Formula, Symmetry, System, Theory, Remark, Result
Al₂IrCoBe₈, "P4̄m2, no. 115", -, r2SCAN meta-GGA, -, hole effective mass (harmonic mean over directions) 0.298 m_0; median optical transition energy 2.984 eV
HgZn₂Se₂Te, "Cm, no. 8", -, LDA+U, -, hole effective mass (harmonic mean over directions) 0.115 m_0
C₁₀H₁₆N₂O₃Te₄, "C2/c, no. 15", -, PBEsol+D3(BJ), -, hole effective mass (harmonic mean over directions) 6.423 m_0
MgZn2HgSe4, I-4, -, DFT (PBEsol), -, hole effective mass (harmonic mean over directions) 0.207 m_0
Al₅GaP₄As₂, "Cm, no. 8", -, DFT (PBEsol), -, hole effective mass (harmonic mean over directions) 0.342 m_0
TlAgRb₂F₆, "C2/m, no. 12", "uniaxial strain ∥ [100]: +2%, transverse dimensions constant", DFT (PBEsol), doubtful, hole effective mass (harmonic mean over directions) 1.618 m_0
C13H12N2O2, P-1, "+2.4% biaxial strain in the (001) plane, other dimensions held", r2SCAN+D3(BJ), -, hole effective mass (harmonic mean over directions) 4.683 m_0; ΔE vs. the undeformed cell 0.574 meV per atom; half-trace of the in-plane stress tensor (compression negative) 0.384 GPa
C₄Cl₃CoO₄Ge, "R3, no. 146", pressure: 0.5 GPa, optB88-vdW, doubtful, hole effective mass (harmonic mean over directions) 6.546 m_0
PbAu2SiSe4, I222, on the lattice of BaAu2SiSe4, MS0, -, hole effective mass (harmonic mean over directions) 0.714 m_0
La₂Te₂S, "R3̄m, no. 166", biaxially strained by -3% in the (0001) plane, rev-vdW-DF2, -, hole effective mass (harmonic mean over directions) 0.556 m_0; ΔE vs. the undeformed cell 12.56 meV per atom; half-trace of the in-plane stress tensor (compression negative) -1.982 GPa
Hg₃BeS₄, "P4̄3m, no. 215", biaxially strained by +2.4% in the (001) plane, vdW-DF3-opt1, doubtful: the gap is so narrow that the bands may be inverted, hole effective mass (harmonic mean over directions) 0.894 m_0
LiKSe, "P4/nmm, no. 129", -, DFT (PBEsol), doubtful, hole effective mass (harmonic mean over directions) 0.957 m_0
monoclinic ZrO2, P21/c, -, r2SCAN meta-GGA, doubtful, hole effective mass (harmonic mean over directions) 2.655 m_0
CsAsS₃, "Immm, no. 71", -, mBJ, -, hole effective mass (harmonic mean over directions) 1.965 m_0
C₄I₄S₃, "P1̄, no. 2", -, DFT-LDA, -, hole effective mass (harmonic mean over directions) 2.113 m_0
magnesium orthogermanate, "I4̄2d, no. 122", fixed Mg₂SiO₄ cell, r2SCAN meta-GGA, doubtful, hole effective mass (harmonic mean over directions) 4.314 m_0
C₁₀H₈BrN₃O₂, "P2₁/m, no. 11", -, r2SCAN+D3(BJ), "doubtful: the k-points may have missed a band edge, or a crossing of bands", hole effective mass (harmonic mean over directions) 4.803 m_0
PtSrF₆, "Fm3̄m, no. 225", biaxially strained by +3% in the (001) plane, DFT (PBEsol), doubtful, hole effective mass (harmonic mean over directions) 6.629 m_0
Ta3NbO10, Cm, +1.6% biaxial strain in the (001) plane, DFT (PBEsol), doubtful, hole effective mass (harmonic mean over directions) 2.242 m_0
Au₂BaO₂, "I4₁/amd, no. 141", -, r2SCAN meta-GGA, -, hole effective mass (harmonic mean over directions) 0.469 m_0
trimethylamine borane, "R3m, no. 160", pressure: 3 GPa, r2SCAN+D3(BJ), doubtful, hole effective mass (harmonic mean over directions) 2.482 m_0
ordered Ga₀.₅In₀.₅CrO₄, "P3̄m1, no. 164", -, MS-PBEl, doubtful, hole effective mass (harmonic mean over directions) 3.200 m_0
ordered Cd₀.₁₂₅Hg₀.₃₇₅Zn₀.₅Se, "P3m1, no. 156", -, r2SCAN meta-GGA, doubtful: the gap is so narrow that the bands may be inverted, hole effective mass (harmonic mean over directions) 0.132 m_0
InAuGeSe₄, "I4̄, no. 82", -, DFT (PBEsol), -, hole effective mass (harmonic mean over directions) 0.122 m_0